compound  symmetry  case  functional  remark  result  experimental value
TaNiGe2  I4/mmm  -  PET-OMat-S (machine-learned potential)  -  lowest Γ-point phonon frequency excluding acoustic modes (imaginary reported as negative) -129.0 cm^-1  -
monoclinic HfO2  P21/c  -  DFT (LDA)  -  lowest Γ-point phonon frequency excluding acoustic modes (imaginary reported as negative) 125.7 cm^-1; average electronic part of the relative permittivity 4.920; zero-frequency electronic refractive index (directional average) 2.218  HfO2 (monoclinic, P21/c): refractive index = 1.88 (film, at 630 nm, sputtered 120 min, 410 nm thick, spectrophotometry); HfO2 (phase not stated): electronic permittivity = 4 (from refractive index squared)
rhombohedral MgHgS2  R3m  in the unit cell of MgCdS2  DFT-PBE  -  lowest Γ-point phonon frequency excluding acoustic modes (imaginary reported as negative) 44.64 cm^-1  -
hexagonal bismuth tellurochloride  P6_3mc  -0.8% equibiaxial strain in (0001)  PBE+D3(BJ)  -  lowest Γ-point phonon frequency excluding acoustic modes (imaginary reported as negative) 21.86 cm^-1  -
trigonal In6PAs5  P3m1  -2.4% equibiaxial strain in (0001)  PET-OMAD-S (machine-learned potential)  -  lowest Γ-point phonon frequency excluding acoustic modes (imaginary reported as negative) 26.87 cm^-1  -
trigonal Sc3YIn2B3N9  P31m  -  SevenNet-0 (machine-learned potential)  -  lowest Γ-point phonon frequency excluding acoustic modes (imaginary reported as negative) -313.7 cm^-1  -
carbon  -  2D sheet, both in-plane lattice constants changed by +1.6%  SCAN  -  lowest Γ-point phonon frequency excluding acoustic modes (imaginary reported as negative) 856.5 cm^-1  -
tetragonal SrZr3O6  P4/mmm  -  MACE-MPA-0 (machine-learned potential)  -  lowest Γ-point phonon frequency excluding acoustic modes (imaginary reported as negative) -216.8 cm^-1  -
hexagonal indium monotelluride  P6_3/mmc  in the unit cell of InSe  PET-OMAD-S+D3(BJ) (machine-learned potential)  -  lowest Γ-point phonon frequency excluding acoustic modes (imaginary reported as negative) -34.64 cm^-1  -
tetragonal La2ScAlO6  P4/mmm  at p = 2.5 GPa  PET-MAD-S 1.6 (machine-learned potential)  -  lowest Γ-point phonon frequency excluding acoustic modes (imaginary reported as negative) -59.29 cm^-1  -
tetragonal HfMoS5  I4mm  -  PET-OMat-S (machine-learned potential)  -  lowest Γ-point phonon frequency excluding acoustic modes (imaginary reported as negative) -74.91 cm^-1  -
tetragonal Cd3S2Se  I-4m2  -  Stillinger-Weber (force field)  -  lowest Γ-point phonon frequency excluding acoustic modes (imaginary reported as negative) 95.49 cm^-1  -
AlB3P4  Imm2  -  GFN1-xTB (tight binding)  doubtful: it relaxed to a cell whose proportions differ from the given one's by over 8%  lowest Γ-point phonon frequency excluding acoustic modes (imaginary reported as negative) -281.0 cm^-1  -
GaCu2Zn  P4/mmm  on the lattice of NiCu2Zn  DFT-PBE  -  lowest Γ-point phonon frequency excluding acoustic modes (imaginary reported as negative) 145.9 cm^-1  -
CuPt-ordered InGaP2  R3m  at p = 1.5 GPa  AM05  -  lowest Γ-point phonon frequency excluding acoustic modes (imaginary reported as negative) 63.74 cm^-1  -
cubic TiFe  Pm-3m  +3.6% (001) biaxial strain, out-of-plane dimension fixed  PET-OMat-S (machine-learned potential)  -  lowest Γ-point phonon frequency excluding acoustic modes (imaginary reported as negative) 198.4 cm^-1  -
thortveitite-type calcium pyroarsenate  -  -  DFT-PBEsol  -  lowest Γ-point phonon frequency excluding acoustic modes (imaginary reported as negative) -74.39 cm^-1; average electronic part of the relative permittivity 3.142; zero-frequency electronic refractive index (directional average) 1.773  -
CdZnO2  P3m1  +2% biaxial strain in the (0001) plane, other dimensions held  MACE-MPA-0+D3(BJ) (machine-learned potential)  -  lowest Γ-point phonon frequency excluding acoustic modes (imaginary reported as negative) 69.76 cm^-1  -
monoclinic In2AlP2As  Cm  under uniaxial strain of -2% in the [010] direction  DFT-PBEsol  -  lowest Γ-point phonon frequency excluding acoustic modes (imaginary reported as negative) 57.39 cm^-1  -
Ta5TiC2N4  Cm  -  PET-OMat-S (machine-learned potential)  -  lowest Γ-point phonon frequency excluding acoustic modes (imaginary reported as negative) 144.0 cm^-1  -
tetragonal MnFeCo2  P4/mmm  -  MEAM (force field)  -  lowest Γ-point phonon frequency excluding acoustic modes (imaginary reported as negative) 196.9 cm^-1  -
rhombohedral Ca6CoPdTi2O12  R32  -  SevenNet-l3i5 (machine-learned potential)  -  lowest Γ-point phonon frequency excluding acoustic modes (imaginary reported as negative) -126.5 cm^-1  -
rock-salt CaTe  Fm-3m  -2% uniaxial strain along [001]  DFT (r2SCAN)  -  lowest Γ-point phonon frequency excluding acoustic modes (imaginary reported as negative) 154.7 cm^-1  -
trigonal Sn3SeTe2  P-3m1  -  DFT-PBEsol  -  lowest Γ-point phonon frequency excluding acoustic modes (imaginary reported as negative) 28.47 cm^-1  -
cubic Sc3InN4  Pm-3m  at p = 15 GPa  MACE-MPA-0 (machine-learned potential)  -  lowest Γ-point phonon frequency excluding acoustic modes (imaginary reported as negative) 171.5 cm^-1  -
rhombohedral YTlO3  R32  -  DFT (LDA)  -  lowest Γ-point phonon frequency excluding acoustic modes (imaginary reported as negative) 109.1 cm^-1  -
Hf3TiS8  P-4m2  -  MACE-MPA-0+D3(BJ) (machine-learned potential)  -  lowest Γ-point phonon frequency excluding acoustic modes (imaginary reported as negative) -31.10 cm^-1  -
lead selenide  -  2D sheet, uniaxially strained in-plane by -0.5%, normal to a shortest lattice vector  PET-OMat-S (machine-learned potential)  -  lowest Γ-point phonon frequency excluding acoustic modes (imaginary reported as negative) 29.49 cm^-1  -
orthorhombic SnPbGe2  Pmm2  -2.4% equibiaxial strain in (100)  DFT (r2SCAN)  -  lowest Γ-point phonon frequency excluding acoustic modes (imaginary reported as negative) 27.62 cm^-1  -
InAlSb2  P3m1  +2% uniaxial strain along [11-20], other dimensions held  DFT-PBEsol  -  lowest Γ-point phonon frequency excluding acoustic modes (imaginary reported as negative) 35.80 cm^-1  -
ScAuF4  R-3m  -  PET-MAD-S 1.6+D3(BJ) (machine-learned potential)  -  lowest Γ-point phonon frequency excluding acoustic modes (imaginary reported as negative) 74.27 cm^-1  -
rhombohedral GaAlNP  R3m  -  DFT-PBE  -  lowest Γ-point phonon frequency excluding acoustic modes (imaginary reported as negative) 52.74 cm^-1  -